First-principles data

When NaMnN2 [I-42d] is calculated with r2SCAN meta-GGA, the net magnetic moment μ is 0.00 μ_B/atom.
We ran r2SCAN meta-GGA on WRe2Ni [Cmcm] and found that its net magnetic moment μ is 0.00 μ_B/atom.
We ran HSE06 hybrid DFT on ZnAl3ZrN5 [R3m] and found that its net magnetic moment μ is 0.00 μ_B/atom.
When BaMnRuSb2 [P4/nmm] is calculated with r2SCAN meta-GGA, the net magnetic moment μ is 0.00 μ_B/atom.
When TiMnCo2H [Immm] is calculated with r2SCAN meta-GGA, the net magnetic moment μ is 1.20 μ_B/atom.
When InS [C2/c] is calculated with DFT (PBE), the net magnetic moment μ is 0.00 μ_B/atom.
When LiOH·H2O [Pmc2_1] is calculated with r2SCAN+rVV10, the net magnetic moment μ is 0.00 μ_B/atom.
When Co2TeS [Pmmn] is calculated with r2SCAN+rVV10, the net magnetic moment μ is 0.00 μ_B/atom.
We ran DFT (PBE) on CsTl2VS4 [I-42m] and found that its net magnetic moment μ is 0.00 μ_B/atom.
When KAgTe [P6_3/mmc] is calculated with r2SCAN meta-GGA, the net magnetic moment μ is 0.00 μ_B/atom.
When WIr2 [Pnma] is calculated with r2SCAN meta-GGA, the net magnetic moment μ is 0.00 μ_B/atom.
When RbK2Pt4Tl3 [Cmmm] is calculated with r2SCAN meta-GGA, the net magnetic moment μ is 0.00 μ_B/atom.
When RbOH [Cmcm] is calculated with r2SCAN meta-GGA, the net magnetic moment μ is 0.00 μ_B/atom.
We ran DFT (PBE) on AcIr2Be2 [Fddd] and found that its net magnetic moment μ is 0.00 μ_B/atom.
We ran r2SCAN meta-GGA on Ba2ZnGa2Si [P-6m2] and found that its net magnetic moment μ is 0.02 μ_B/atom.
We ran DFT (PBE) on Ho3Au4 [R-3] (remark: 4f moments left out) and found that its net magnetic moment μ is 0.00 μ_B/atom.